formula & system & functional & remark & result \\
\hline
the reaction AlH2(N(CH3)2)* → AlH2* + N(CH3)2* on Al-terminated γ-TiAl(110) & - & harmonic transition-state theory on r2SCAN+rVV10//rev-vdW-DF2 & the same calculation in rev-vdW-DF2 missed its lab check on barriers; the slab's lower magnetic state isn't used & log10 of the forward rate constant in s⁻¹ (200 °C) 3.7; log10 of the forward rate constant in s⁻¹ (300 °C) 5.4; log10 of the forward rate constant in s⁻¹ (400 °C) 6.6; log10 of the backward rate constant in s⁻¹ (300 °C, per site at unit coverages) 8.3; log10 of the reaction probability per collision from the gas (300 °C) 0.0 \\
the reaction Al(N(CH3)2)F2* → AlF2* + N(CH3)2* on Al-terminated Al3Ta(110) & - & harmonic transition-state theory on RPBE//rev-vdW-DF2 & - & log10 of the forward rate constant in s⁻¹ (200 °C) 2.2; log10 of the forward rate constant in s⁻¹ (300 °C) 4.1; log10 of the forward rate constant in s⁻¹ (400 °C) 5.5; log10 of the backward rate constant in s⁻¹ (300 °C, per site at unit coverages) 9.2; log10 of the reaction probability per collision from the gas (300 °C) -0.1 \\
initially pristine α-quartz SiO$_{2}$(0001) siloxane surface in which 0.7 oxygen atoms per nm² have each been exchanged for 2 Cl & 1.44 nm² cell & HSE06//r2SCAN+rVV10 & - & shift of the vacuum level from the unmodified surface (against the potential deep in the slab) 0.00 eV \\
Mo(110) slab with a p(2×1) array of O adatoms in threefold-coordinated hollows (½ monolayer) & As atom (bonded to 3 H, and to Mo of the surface) of intact adsorbed AsH3, coverage 0.89 per nm² & RPBE ΔSCF on r2SCAN+rVV10 geometries & not checked against measurements; at best metastable, as a reacted form is lower & core-level As 3d5/2 binding-energy shift (relative to As bonded to 3 H in gaseous AsH3, after adding the adsorbate-free surface's work function) -1.40 eV \\